Calculations on an individual H atom on the (10-10) surface of Ru with PBEsol (remark: not checked against measurements) yield an adsorption energy from the free atom (negative if bound) of -3.040 eV.

With r²SCAN ΔSCF, we obtain for an O atom (neighbours Zn at 1.98 Å (which has 5 O), Zn at 2.03 Å (4 O), In at 2.18 Å (6 O), In at 2.25 Å (6 O)) in amorphous phase of In-Ga-Zn-O with 5:1:6 cation stoichiometry (non-defective cell, melt-quench realization 7) (remark: not checked against measurements; a learned potential made the glass) a core-level O 1s binding-energy shift (relative to its element's mean in the defect-free film) of -0.05 eV.

With ωB97X-D3(BJ), we obtain for the gas-phase oxidative addition Rh(hfac)(CO)2 + NH3 → RhH(hfac)(NH2)(CO)2 (hfac: hexafluoroacetylacetonate) an activation entropy at 298 K and 1 bar (from separated reactants, singlet path) of -140.6 J/(mol K) and a zero-point contribution to the activation enthalpy (from separated reactants, singlet path) of -4.4 kJ/mol.

With r2SCAN, we obtain for an Ni atom dissolved interstitially in amorphous HfSiO4 (net charge +2, mean of per-cell minimum-energy sites) (remark: this method missed its lab check; a learned potential made the glass) a distance from Ni to its nearest atom of 1.95 Å.

With r²SCAN+rVV10, we obtain for the band of the N-H stretch of weakly hydrogen-bonded NH bonded to two Si (one mode per cell) at the reacting site after the step N-H* + SiCl4 → N-SiCl3* + HCl on β-Si3N4(0001) with 6.0 NH2 and 6.0 NH per nm² (1.5 nm² cell) (remark: not checked against measurements; the product may have lower forms) an infrared intensity (per cell, field normal to the surface) of 11 km/mol.

Calculations on In-N bond breaking by H3PO4(aq) in InN modeled as an InCl2(H2O)-NHIn(OH)2(H2O) cluster (1 M etchant, 3 more waters treated explicitly, bond from the metal to the incoming group forms first) with LC-ωPBE-D3(BJ)/SMD//B3LYP-D4 (remark: this method missed its lab check; includes the metal's uptake of water; the metal may hold too few waters; forms with a further bridge, which can be much lower, were left out) yield a Gibbs energy of the reactant complex relative to the separated reactants (25 °C) of -54.3 kJ/mol, a Gibbs energy of the first transition state relative to the separated reactants (In-O forms, 25 °C) of -49.4 kJ/mol, a Gibbs energy of the first intermediate relative to the separated reactants (with the bond whole and a new group other than water on the metal, 25 °C) of -72.5 kJ/mol, a Gibbs energy of the second transition state relative to the separated reactants (In-O forms, 25 °C) of -67.0 kJ/mol, a Gibbs energy of the second intermediate relative to the separated reactants (with the bond whole and a new group other than water on the metal, 25 °C) of -68.3 kJ/mol and a Gibbs energy of the third transition state relative to the separated reactants (In-N breaks, In-O breaks and H transfer, 25 °C) of -0.2 kJ/mol.

With PBEsol, we obtain for the polar Pca2₁ phase of Hf0.5Zr0.5O2 with 6.25 cat.% K and compensating vacancies on 4.69% of O sites (zero external stress, random alloy modelled by one Hf15Zr15K2O61 SQS) (remark: not checked against measurements; a more distorted form of the stress-free polar phase is lower) a mean optical permittivity of 5.14.

Calculations on the etch step (*Ge)(*GeH)2Ge(OH) + HF(g) → (*GeH)2GeF(OH) + *GeH (HF breaking the Ge-Ge back bond) on Ge(110), with one H on each top Ge atom (1.36 nm² cell) with r²SCAN+rVV10 (remark: not checked against measurements) yield an adsorption energy before reaction (negative if bound) of -0.55 eV and a reaction energy (from the separated reactants to the product) of -0.04 eV.

Calculations on the gas-phase protolysis Sc(acac)3 + CH3OH → Sc(CH3O)(acac)2 + Hacac (Hacac: acetylacetone (enol), acac: acetylacetonate) with ωB97X-D3(BJ) yield a Sc-O distance (reacting bond in the first reactant) of 2.09 Å, a Sc-O Mayer bond order (reacting bond in the first reactant) of 0.92, a Hirshfeld charge on the Sc in the first reactant of 0.54 e, a H-O distance (reacting bond in the second reactant) of 0.96 Å and a H-O Mayer bond order (reacting bond in the second reactant) of 0.98.

Calculations on a surface O atom (bonded to 2 Al, and to Si of the adsorbate; 0.2 Å above the adsorbate-free surface's top heavy atom; one of 2 alike) beside the adsorbed product of the step SiCl3* → SiCl2* + Cl* (earlier: Si2Cl6 dissociates at its bond to SiCl3; SiCl3 = trichlorosilyl) on Al2O3(0001) (α phase, clean surface) (coverage 0.73 × 10¹⁴ cm⁻²) with r²SCAN ΔSCF on r²SCAN+rVV10 geometries (remark: its lab check passed, but had no case like this; the product may have lower forms) yield a core-level O 1s binding energy (from the vacuum level of the adsorbate-free surface, calibrated to one measured line) of 537.23 eV, a core-level O 1s binding-energy shift (relative to the substrate's own line) of 1.89 eV, an initial-state part of the O 1s shift (relative to the substrate's own line) of 1.87 eV and a final-state (screening) part of the O 1s shift (relative to the substrate's own line) of 0.02 eV.

Calculations on the 12 non-hydroxyl O atoms (those within 4 Å of the defect) at interstitial H (charge +1; as a hydroxyl; nearest metals In at 2.5 Å, In at 2.6 Å, Ga at 2.9 Å, In at 3.2 Å and In at 3.5 Å) in a-InGaZnO4 (low density, 5.53 g/cc) with r2SCAN (remark: not checked against measurements; a learned potential made the glass; without the cell's charged background, about 0.2 eV higher per unit of positive charge) yield a mean initial-state O 1s binding-energy shift (relative to the same atoms without the defect) of 0.09 eV.

With harmonic transition-state theory on r²SCAN+rVV10//rev-vdW-DF2, we obtain for the elementary step MoI4(ads) + SiI3(ads) → MoI3(ads) + SiI4(ads) on Mo/Si-terminated tetragonal MoSi2(110) (remark: the same calculation in rev-vdW-DF2 missed its lab check on barriers; close to its periodic image, so may depend on the cell's size; no saddle was found on the path) a log10 of the forward rate constant in s⁻¹ (200 °C, per site at unit coverages) of -1.6, a log10 of the forward rate constant in s⁻¹ (300 °C, per site at unit coverages) of 1.1, a log10 of the forward rate constant in s⁻¹ (400 °C, per site at unit coverages) of 3.0 and a log10 of the backward rate constant in s⁻¹ (300 °C, per site at unit coverages) of 13.1.